compound	symmetry	case	functional	remark	result
2H-WS2	P6_3/mmc	nickel replacing tungsten (Ni_W)	G0W0 from r²SCAN + r²SCAN+rVV10 relaxation energies	less sure for a partly filled d or f shell; a lower state may be missing; not converged with the cell's size; not checked against measurements	(0/-) level relative to the valence band maximum 0.63 eV
orthorhombic Si2CN4	Aea2	phosphorus replacing silicon (P_Si)	DD-RSH-CAM	this method missed its lab check	(+/-) level relative to the valence band maximum 4.85 eV; (+/-) level's depth below the conduction band minimum 2.62 eV
free-standing InSe monolayer with an Se adatom	-	-	r²SCAN+rVV10	the same atoms are lower as another defect; such values missed their lab check	(0/-) level relative to the valence band maximum 2.38 eV; (0/-) level's depth below the conduction band minimum -0.31 eV; (0/-1) charge transition level relative to the vacuum level -3.89 eV
baddeleyite-type HfO2	-	vacancy–niobium defect pair (V_O–Nb_Hf), oxygen site having 3 hafnium neighbours, mean distance 2.08 Å, excess of spin-up over spin-down worth 1 μB at charge +2 and 0 μB at charge +1	r2SCAN meta-GGA	this method missed its lab check	(2+/+) level relative to the valence band maximum 2.78 eV; (2+/+) level's depth below the conduction band minimum 1.81 eV
argutite (GeO2)	-	tungsten replacing germanium (W_Ge), energetically preferred configuration in each charge state	r2SCAN meta-GGA	not checked against measurements	(2+/+) level relative to the valence band maximum 0.76 eV; linear pressure coefficient of ε(+2/+1) − E_VBM -7 meV/GPa; pressure coefficient of the energy separation from the (+2/+1) level up to the CBM 59 meV/GPa
beta-Ga2O3	C2/m	iron replacing gallium (Fe_Ga), gallium site having 6 oxygen neighbours, mean distance 2.00 Å, excess of spin-up over spin-down worth 4 μB at charge +1 and 5 μB at charge 0	HSE06 hybrid DFT	the spin is unsure	(+/0) level relative to the valence band maximum 0.65 eV; (+/0) level's depth below the conduction band minimum 3.56 eV
B-Ta2O5	C2/c	interstitial W	DD-RSH-CAM	a lower state may be missing; spin-orbit coupling matters here, and is left out; less sure for a partly filled d or f shell; an unsure finite-size correction; this method missed its lab check	(6+/5+) level relative to the valence band maximum 3.09 eV; (6+/5+) level's depth below the conduction band minimum 2.56 eV
Te-I	-	tungsten interstitial defect (W_i)	DD-RSH-CAM	an unsure finite-size correction; a lower state may be missing; spin-orbit coupling matters here, and is left out; less sure for a partly filled d or f shell; a charge may not be stable; this method missed its lab check	(3+/+) level relative to the valence band maximum 0.03 eV; (3+/+) level's depth below the conduction band minimum 0.41 eV
ferroelectric TaLiO3	-	ruthenium replacing lithium (Ru_Li)	G0W0 from r²SCAN + r²SCAN relaxation energies	less sure for a partly filled d or f shell; the host's gap is unsure; not converged with the cell's size; not checked against measurements	(2+/+) level relative to the valence band maximum 3.17 eV
Si-I	-	selenium–selenium defect pair (Se_Si–Se_Si), total magnetic moment 1 μB for q = +1 and 0 μB for q = 0	HSE06 hybrid DFT	depends on the cell's size	(+/0) level relative to the valence band maximum 1.00 eV; (+/0) level's depth below the conduction band minimum 0.14 eV
O interstitial in an amorphous In-Zn mixed oxide (In:Zn = 1:2 by moles of metal)	-	at a site where it rests at charge 0 as a peroxide ion, with O bonded to Zn at 2.05 Å, Zn at 2.05 Å, Zn at 2.09 Å, and O bonded to Zn at 2.04 Å, In at 2.19 Å	HSE06 hybrid DFT	a learned potential made the glass; not checked against measurements, and a related check on crystals missed; one site in one model	(0/2-) level relative to the valence band maximum 1.40 eV
triclinic ordered Hf0.5Zr0.5O2	P-1	boron replacing zirconium (B_Zr), atomically ordered alloy	HSE06 hybrid DFT	the host's gap may be too narrow; not checked against measurements	(3+/-) level relative to the valence band maximum 1.01 eV; (3+/-) level's depth below the conduction band minimum 4.44 eV
m-ZrO2	-	boron replacing zirconium (B_Zr)	r²SCAN with HSE06 band edges + a polaron self-interaction correction	the host's gap may be too narrow; the carriers probably lie mostly on the host's atoms; this method missed its lab check	(0/-) level relative to the valence band maximum 1.05 eV; (0/-) level's depth below the conduction band minimum 4.16 eV
FeSi-type RuSi	-	arsenic interstitial defect (As_i)	DD-RSH-CAM	an unsure finite-size correction; not converged with the cell's size; a lower state may be missing; spin-orbit coupling matters here, and is left out; a less sure level; the guest may have taken a host atom's site; this method missed its lab check	(+/0) level relative to the valence band maximum 0.25 eV; (+/0) level's depth below the conduction band minimum 0.21 eV
Cd_Ga in free-standing monolayer GaSe	-	-	dielectric-dependent range-separated hybrid r²SCAN	such values missed their lab check	(+/0) level relative to the valence band maximum 0.74 eV; (+/0) level's depth below the conduction band minimum 3.00 eV; (+1/0) charge transition level relative to the vacuum level -6.05 eV; (0/-) level relative to the valence band maximum 1.49 eV; (0/-) level's depth below the conduction band minimum 2.25 eV; (0/-1) charge transition level relative to the vacuum level -5.30 eV
cubic Y2O3	Ia-3	oxygen–oxygen defect pair (O_i–O_i), energetically preferred configuration in each charge state	r2SCAN meta-GGA	not checked against measurements	(+/0) level relative to the valence band maximum 0.14 eV; linear pressure coefficient of ε(+1/0) − E_VBM -14 meV/GPa; pressure coefficient of the energy separation from the (+1/0) level up to the CBM 41 meV/GPa
O2 on S's site in free-standing monolayer 1T-ZrS2	-	-	dielectric-dependent range-separated hybrid r²SCAN	the same atoms are lower as another defect; one charge is never the lowest in HSE06 (negative U); such values missed their lab check	(2+/+) level relative to the valence band maximum 0.63 eV; (2+/+) level's depth below the conduction band minimum 2.23 eV; (+2/+1) charge transition level relative to the vacuum level -6.88 eV
O-for-Se substitution in a freestanding 1T-phase SnSe2 monolayer	-	-	r²SCAN+rVV10 + SOC	such values missed their lab check	(2+/0) level relative to the valence band maximum -0.54 eV; (2+/0) level's depth below the conduction band minimum 1.62 eV; (+2/0) charge transition level relative to the vacuum level -6.84 eV
in-layer Cr interstitial defect in free-standing ML 2H-MoSe2	-	-	HSE06 hybrid DFT	the same atoms are lower as another defect; such values missed their lab check	(0/-) level relative to the valence band maximum 1.68 eV; (0/-) level's depth below the conduction band minimum 0.30 eV; (0/-1) charge transition level relative to the vacuum level -4.04 eV
4H-SiC	P6_3mc	calcium replacing silicon (Ca_Si), Wyckoff 2a site, 4-fold coordinated by C, mean neighbour distance 1.88 Å	r²SCAN with HSE06 band edges	the host's gap may be too narrow	(+/0) level relative to the valence band maximum 0.77 eV; (+/0) level's depth below the conduction band minimum 2.37 eV; (0/-) level relative to the valence band maximum 1.28 eV; (0/-) level's depth below the conduction band minimum 1.86 eV; (-/2-) level relative to the valence band maximum 1.74 eV; (-/2-) level's depth below the conduction band minimum 1.40 eV
hexagonal BN	-	indium replacing boron (In_B)	r²SCAN+rVV10 with HSE06 band edges	a charge may not be stable; the host's gap may be too narrow	(0/-) level relative to the valence band maximum 3.96 eV; (0/-) level's depth below the conduction band minimum 1.55 eV; (-/2-) level relative to the valence band maximum 3.99 eV; (-/2-) level's depth below the conduction band minimum 1.53 eV
Ta3N5	Cmcm	Ni on Ta's site, on the 8f site with 6 N neighbours at a mean 2.09 Å	r²SCAN with HSE06 band edges	less sure for a partly filled d or f shell; this method missed its lab check	(-/2-) level relative to the valence band maximum 1.12 eV; (-/2-) level's depth below the conduction band minimum 1.15 eV; (2-/3-) level relative to the valence band maximum 1.38 eV; (2-/3-) level's depth below the conduction band minimum 0.89 eV
bixbyite In2O3	-	barium replacing indium (Ba_In), Wyckoff 8a site, 6-fold coordinated by O, mean neighbour distance 2.18 Å	r²SCAN with HSE06 band edges + a polaron self-interaction correction	the host's gap may be too narrow; this method missed its lab check	(0/-) level relative to the valence band maximum 1.03 eV; (0/-) level's depth below the conduction band minimum 1.57 eV
beta-Si3N4	P6_3/m	vacancy–magnesium defect pair (V_N–Mg_Si), nitrogen site having 3 silicon neighbours, mean distance 1.74 Å, excess of spin-up over spin-down worth 1 μB at charge -2 and 0 μB at charge -3	HSE06 hybrid DFT	the pair isn't bound at some charges	(2-/3-) level relative to the valence band maximum 4.84 eV; (2-/3-) level's depth below the conduction band minimum 0.92 eV